Rb2KVF6 (Fm-3m), -1.2% uniaxial strain along [111] by WC => magnetization M 0.2 μ_B/atom
orthorhombic CaGd2Au7Si4 (#58) by PBE+U => magnetization M 0.0 μ_B/atom
tetragonal Li2MnF6 (lithium hexafluoromanganate(IV)) (#136) by DFT (r2SCAN) => magnetization M 0.3 μ_B/atom
tetragonal Cs3NiF5 (#127) by DFT (r2SCAN) => magnetization M 0.2 μ_B/atom
monoclinic Sr5V2BiO10 (#8) by DFT (r2SCAN) => magnetization M 0.2 μ_B/atom
monoclinic Sr3FeTa2O9 (#5) by DFT (r2SCAN) => magnetization M 0.3 μ_B/atom
LiV2O4 (Fd-3m) by DFT (r2SCAN) => magnetization M 0.4 μ_B/atom
MnMoN2 (P-6m2), at 9 GPa by DFT-PBEsol => magnetization M 0.0 μ_B/atom
Sr2RuNbO6 (I4/m), -1.5% biaxial strain in the (001) plane by DFT-PBEsol => magnetization M 0.1 μ_B/atom
hexagonal Ni3Cu (#187) by DFT (r2SCAN) => magnetization M 0.5 μ_B/atom
trigonal Mn2Au5O6 (#162) by PBE+U => magnetization M 0.0 μ_B/atom
rutile molybdenum dioxide (#136) by DFT (LDA) => magnetization M 0.5 μ_B/atom
ilmenite CoMnO3, -3% uniaxial deformation along [0001] by DFT-PBEsol => magnetization M 0.0 μ_B/atom; vs experiment: unstrained CoMnO3 (ilmenite, R-3): saturation moment per atom 0.144 μB (extrapolated to 0 K and infinite field)
rhombohedral CoFe (#166), P = 7.5 GPa by DFT-PBE => magnetization M 2.0 μ_B/atom; vs experiment: CoFe (ordered CsCl type, Pm-3m) at ambient pressure: saturation moment per atom 2.5 μB (298 K, atomically ordered, approximate value)
orthorhombic CrTaS4 (#65), -1.5% uniaxial deformation along [010] by DFT-PBEsol => magnetization M 0.4 μ_B/atom
tetragonal MnPd2Sb (#123), ferromagnetic order by DFT-PBE => magnetization M 1.0 μ_B/atom; vs experiment: MnPd2Sb (phase not stated): saturation moment per atom 1.1 μB
monoclinic AgCrO2 (silver chromite) (#12), in the NaCrO2 lattice by PBEsol+U => magnetization M 0.0 μ_B/atom
CdMn5Te6 (C2/m) by DFT (LDA) => magnetization M 1.6 μ_B/atom
orthorhombic WFe (#65), +1% uniaxial deformation along [001] by DFT-PBEsol => magnetization M 0.0 μ_B/atom
half-Heusler NiMnSb (F-43m), -1.2% uniaxial strain along [001] by DFT-PBEsol => magnetization M 1.3 μ_B/atom; vs experiment: unstrained NiMnSb (half-Heusler, F-43m): saturation moment per atom 1.3 μB (approximate value)
rhombohedral Na3Ni3MnO8 (#166) by PBE+U => magnetization M 0.4 μ_B/atom
rhombohedral NaFeO2 (sodium ferrite) (#166), ferromagnetic order by rSCAN => magnetization M 1.3 μ_B/atom
orthorhombic MnSiN2 (manganese silicon nitride) (#33), ferromagnetic (001) planes stacked antiferromagnetically by hybrid DFT (HSE06) => magnetization M 0.0 μ_B/atom
tetragonal VWN2 (#123) by DFT-PBE => magnetization M 0.2 μ_B/atom